Simulation summary

[HSE06 on r2SCAN+rVV10 geometries] wurtzite-type Al0.75Sc0.25N containing Ge at 12.5% of cation sites and charge-balancing cation vacancies at 4.17% of cation sites, stress-free, one quasi-random Al28Sc12Ge6N48 cell (remark: this method missed its lab check): calculated band gap (counting any defect levels) = 3.72 eV
[r2SCAN] amorphous In-Ga-Zn oxide (In:Ga:Zn = 4:2:3), O atom (bonded to 1 In and 3 Zn at 1.98 to 2.18 Å), defect-free, quenched sample 1 (remark: such values missed their lab check; a learned potential made the glass): ¹⁷O QCC (C_Q) = -3.45 MHz, EFG asymmetry parameter η = 0.32
[ωB97X-D3(BJ)] gaseous InH2(OH2), name: aquadihydridoindium: ZPE correction = 0.942 eV, smallest harmonic wavenumber = 152 cm-1, maximum harmonic wavenumber ν̃_max = 3924 cm-1
[r2SCAN on HSE06 geometries] HfO2 (Pca21), vacancy of O next to a vacancy of O, charge +1, spin 1/2, on the O site with 3 Hf at a mean 2.10 Å and the O site with 4 Hf at a mean 2.18 Å, about C1 symmetry, nucleus: O with 3 Hf at 2.05 to 2.13 Å, 3.22 Å from the atom with the most spin (remark: the electron may be partly the host's own): e²qQ/h for ¹⁷O = 1.13 MHz, Voronoi spin population of the atom = 0.044 electrons
[r2SCAN] an interstitial O2 molecule in amorphous In-Ga-Zn oxide (In:Ga:Zn = 4:1:1), charge -1, as a superoxide ion, with O bonded to Zn at 2.09 Å, In at 2.35 Å, and O bonded to Ga at 1.96 Å, In at 2.46 Å (remark: a learned potential made the glass): r(O–O) = 1.337 Å, highest harmonic wavenumber of the defect with the host atoms frozen = 1091 cm-1, average Bader effective charge of the O in question = -0.43 e
[B3LYP-D4/C-PCM] the intermediate in the aqueous cleavage of the Ga-As bond of GaCl2(H2O)-AsH2 (a cluster model of GaAs) by OH⁻, 3 further explicit waters, etchant at 1 mol/L, hydrolysis; at this point: with the bond broken and no new group other than water on the metal: d(Ga–As) for the bond to the leaving group = 4.400 Å
[CCSD(T)//ωB97X-D3(BJ)] gas-phase dissociative ionization e⁻ + SiMe2F2 → SiMe2F⁺ + F + 2 e⁻ (remark: not checked against measurements): 0 K thermochemical threshold energy = 13.83 eV
[transition-state theory on rev-vdW-DF2//r2SCAN+rVV10] bare Mo(110) slab, reaction ZnEt2 → C4H9Zn* + H* (by C-H scission; ZnEt2 = diethylzinc), 1.12 nm² cell, gas at 10 Pa (remark: this method missed its lab check on sticking probabilities; with estimated vibrations): Arrhenius Ea of the reaction from the adsorbed state at 250 °C = 0.16 eV, log k (base 10, k in s⁻¹) for the surface reaction from the adsorbed state at 250 °C = 11.8, log10 of the reaction probability at 250 °C = 0.0